aqueous conversion of [Co(C6H6O7)(H2O)3]⁺ (octahedral, singlet, ligand bound by 1 alcohol OH and 2 carboxyl O, protonated at carboxyl O and coordinated alcohol O) to [Co(C6H6O7)(H2O)3]⁺ (octahedral, singlet, ligand bound by 1 alcohol O and 2 carboxyl O, protonated at carboxyl O ×2), ligand, in any protonation state: citrate
functional: PBE0-D3(BJ)/SMD//B3LYP-D4 with no outer waters
remark: not checked against measurements; a species may have a lower form
standard free energy change ΔG° at 25 °C: -4.4 kJ mol⁻¹

alpha-GaN, (Mg_Ga–Zn_Ga) defect complex, M_tot = 1 μ_B at q = -1, M_tot = 0 μ_B at q = -2
functional: HISS
remark: the pair isn't bound at some charges
mass-weighted atomic displacement between the relaxed -1 and -2 charge states: 1.91 amu^½ Å
ΔR_max between charge states -1 and -2: 0.15 Å

N dangling bond (backed by three Si) near the interface of Si3N4 on Si(111), 5.2 Å into the amorphous Si3N4 from interface 1, total charge 0, reaction: N-H + H′2 → N-H′ + HH′
functional: hybrid DFT (HSE06)
remark: one path at one site in one model; not checked against measurements
IS energy vs. isolated neutral passivated site + H2(g): 0.66 eV
energy of the final configuration relative to an isolated uncharged passivated centre and one H2 molecule in vacuum: 0.66 eV

clean Al(111), Si atom (in Cl2HSi; bonded to H and 2 Cl, and to Al of the surface) of reacted SiHCl3 (split into Cl2HSi (on Al) and Cl (on Al)), coverage = 0.91/nm2
functional: RPBE ΔSCF on r²SCAN+rVV10 geometries
remark: its lab check passed, but had no case like this; other products may be lower
EB(Si 2p3/2) (EF = 0, calibrated to one experimental line): 101.01 eV

Si-N bond-breaking step in wet etching of SiCN (modeled by the SiF3-NHCH3 cluster) by liquid water, associative reaction in pure water with 3 more waters included explicitly
functional: PBE0-D3(BJ)/SMD//B3LYP-D4
remark: this method missed its lab check; in ωB97M-V/SMD it lies below a neighboring minimum, so is no barrier from that side
ΔG_TS1 relative to the sum of the isolated reactants (Si–O bond making, T = 25 °C): 26.0 kJ mol⁻¹
relative free energy of TS3 (2 H transfers, 25 °C, isolated reactants = 0): 8.5 kJ mol⁻¹

amorphous multicomponent oxide with In, Ga and Zn cations in a mole ratio of 1:4:1, Ga atom (bonded to 4 O at 1.81 to 1.90 Å) (the 3rd highest in coupling of 3 such), defect-free quenched configuration #6
functional: HSE06 on r²SCAN geometries
remark: such values missed their lab check; a learned potential made the glass; the sign means little, as η is near 1
C_Q(⁷¹Ga): -17.2 MHz

outward diffusion of N at the W(110) surface, the most weakly bound atom of an adsorbed layer of 10.5 N atoms/nm² (6 per cell), with the others left on the surface, from its most stable site up to 2.15 Å deep to that on the surface
functional: rev-vdW-DF2 + harmonic transition-state theory
remark: not checked against measurements; the saddle leads to a state with another adatom moved
log₁₀ rate constant (s⁻¹) at 200 °C: -0.2
log₁₀ rate constant (s⁻¹) at 300 °C: 2.1
log₁₀ rate constant (s⁻¹) at 400 °C: 3.7

Si(111), with one H on each top Si atom, then modified (H replaced by Br: 2.6 per nm²), recoil ejection of SiBr from the surface, kick along the outward normal to the group SiBr as a whole, which has 3 Si-Si bonds to the surface and whose Si lies 2.25 Å below the highest atom, 1.15 nm² cell at 0 K, one trajectory after a recoil of 18.73 eV
functional: r²SCAN molecular dynamics
sphere-integrated magnetic moment on the SiBr fragment after 9.1 fs: 0.00 Bohr magnetons
sphere-integrated magnetic moment on the SiBr fragment after 18.58 fs: 0.00 Bohr magnetons
sphere-integrated magnetic moment on the SiBr fragment after 28.37 fs: 0.00 Bohr magnetons
sphere-integrated magnetic moment on the SiBr fragment after 38.53 fs: 0.22 Bohr magnetons
sphere-integrated magnetic moment on the SiBr fragment after 50.91 fs: 0.14 Bohr magnetons
sphere-integrated magnetic moment on the SiBr fragment after 62.08 fs: 0.15 Bohr magnetons

oxidation of the Si–Ge bond in Si(GeH3)3-GeH3 (a cluster model of SiGe) by aqueous H2O2 in the presence of NH3, stepwise oxidation mechanism, with 3 additional explicit waters, etchant as a preformed complex at 1 M
functional: ωB97M-V/C-PCM//B3LYP-D4
remark: this method missed its lab check; the change with temperature is unreliable; ωB97M-V's barriers for Ge and SiGe are far above those from measured etch rates
decadic logarithm of the Eyring–Polanyi rate per bond in s⁻¹ at 80 °C with the pre-formed etchant complex at 1 mol dm⁻³: -3.4

monoclinic HfO2 (P21/c), W on Hf's site next to Zr on Hf's site, charge +2, atom: W with 7 O at 1.87 to 2.19 Å, part of the defect
functional: PBEsol ΔSCF on r²SCAN geometries
remark: such values missed their lab check, which had only other elements
W 4f core-level binding energy shift relative to substitutional W on the Hf site in charge state +2: -0.02 eV

the gas-phase dissociative electron attachment e⁻ + MgCp2(NH3) → MgCp(NH3) + Cp⁻
functional: PBE0-D3(BJ)//ωB97X-D3(BJ)
remark: not checked against measurements
thermodynamic threshold energy at 0 K: 1.51 eV

transition state for the gas-phase abstraction reaction IrCl(CO)3 + SiCl3 → Ir(CO)3 + SiCl4, along the doublet reaction coordinate
functional: ωB97X-D3(BJ)
magnitude of the imaginary wavenumber: 87 1/cm
Ir–Si bond length (additional bond between the reactants): 2.82 Å
order of the additional iridium-silicon bond between the two reacting species from Mayer analysis: 0.30
Hirshfeld partial charge summed over the first reactant's atoms: -0.03 e
net spin population on the first reactant fragment: 0.93